CoMnO4 (Pmc21)
functional: r2SCAN+U+rVV10
energy per unit area required to peel a layer from the bulk: 22.0 meV/Å²

Nb3Se2 (I4/mmm)
functional: r2SCAN+rVV10
energy per unit area required to peel a layer from the bulk: 29.53 meV/Å²

Sb2Si3O9 (P63/m)
functional: r2SCAN+D4
energy per unit area required to peel a layer from the bulk: 43.1 meV/Å²

1T-niobium ditelluride (P3̄m1)
functional: r2SCAN+D4
energy per unit area required to peel a layer from the bulk: 19.3 meV/Å²
exfoliation energy without dispersion correction: 6.33 meV/Å²

Si₂Se (Cmcm), orbitals: Se Si
functional: r2SCAN+rVV10
energy per unit area required to peel a layer from the bulk: 18.1 meV/Å²
relative Se-s weight at the valence band edge of the isolated layer: 0.00 %
Se p-orbital character of the VBM in the freestanding monolayer: 54 %
relative Si-s weight at the valence band edge of the isolated layer: 0.00 %
Si p-orbital character of the VBM in the freestanding monolayer: 42 %
Se s-orbital character of the CBM in the freestanding monolayer: 6 %

3R-tungsten disulphide (R3m)
functional: r2SCAN+D4
energy per unit area required to peel a layer from the bulk: 20.3 meV/Å²

AlHS (Pnnm)
functional: r2SCAN+D4
energy per unit area required to peel a layer from the bulk: 13.0 meV/Å²
exfoliation energy without dispersion correction: 4.1 meV/Å²

NiTa₂Se₄ (P3̄m1)
functional: r2SCAN+rVV10
energy per unit area required to peel a layer from the bulk: 24.9 meV/Å²
exfoliation energy without dispersion correction: 4.55 meV/Å²

CrSCl (chromium sulfide chloride) (Pmmn)
functional: r2SCAN+rVV10
energy per unit area required to peel a layer from the bulk: 15.9 meV/Å²

MnMoTeO6 (P21212)
functional: r2SCAN+U+rVV10
energy per unit area required to peel a layer from the bulk: 33.9 meV/Å²
exfoliation energy without dispersion correction: 15.29 meV/Å²

CrSiTe₃ (chromium silicon telluride) (R3̄)
functional: r2SCAN+rVV10
energy per unit area required to peel a layer from the bulk: 17.4 meV/Å²
exfoliation energy without dispersion correction: 3.72 meV/Å²

Tm₃N₂ (P3̄m1)
functional: r2SCAN+D4
energy per unit area required to peel a layer from the bulk: 166.2 meV/Å²
exfoliation energy without dispersion correction: 155.22 meV/Å²

AsO₂ (arsenic dioxide) (Pnma)
functional: r2SCAN+D4
energy per unit area required to peel a layer from the bulk: 55.9 meV/Å²

Al₂NiSe₄ (P3̄m1)
functional: r2SCAN+rVV10
energy per unit area required to peel a layer from the bulk: 15.4 meV/Å²
exfoliation energy without dispersion correction: 2.61 meV/Å²

TiTaSe (P4/nmm)
functional: r2SCAN+D4
energy per unit area required to peel a layer from the bulk: 23.7 meV/Å²

rhombohedral molybdenum(IV) sulfide
functional: r2SCAN+rVV10
energy per unit area required to peel a layer from the bulk: 23.1 meV/Å²
exfoliation energy without dispersion correction: 3.32 meV/Å²